Calculated properties

Task: estimate the r2SCAN+D4 result for the O_i^× defect in Cd1 S2 Zn1 in P-4m2 (32-atom supercell, referenced to the pure elements).
Answer: formation energy 0.16 eV

Task: estimate the r2SCAN meta-GGA result for Cs1 K1 O1 (001) in C2/m (6.8 Å thin film).
Answer: surface energy 0.18 J/m²

Q: What does r2SCAN meta-GGA give for the Pt_Pd defect in Al5 Pd1 Zr1 in P4/mmm (substitution level 1/4)?
A: The lattice constant a is 4.216 Å, the lattice constant c is 6.748 Å, the mean distance from the doped site to its 8 nearest neighbours is 2.535 Å and the change in volume per atom is 0.055 %.

Task: estimate the HSE06 hybrid DFT result for As2 Ca3 Cu3 Sb1 in P-62m.
Answer: theoretical band gap 0.32 eV

Task: estimate the SOGGA result for the I_Te defect in Ru1 Te2 Zr6 in P31m (substitution level 1/6).
Answer: density of states within about 0.4 eV of the Fermi level 0.818 states/eV per atom

Q: What does HSE06 hybrid DFT give for the (311) surface of purple plague (AuAl2) in Fm-3m (12.7 Å film) (remark: doubtful: it includes the strain energy of another functional's geometry)?
A: The surface energy is 1.63 J/m².

Q: What does r2SCAN meta-GGA give for the (10-10) surface of PdSn in P63/mmc (7.1 Å film)?
A: The surface energy is 0.95 J/m².

Q: What does r2SCAN meta-GGA give for Ti substituting for Hf (site 1 of 2) in Hf4C2SbAs in P-6m2 (1 in 16)?
A: The substitution energy is 0.33 eV.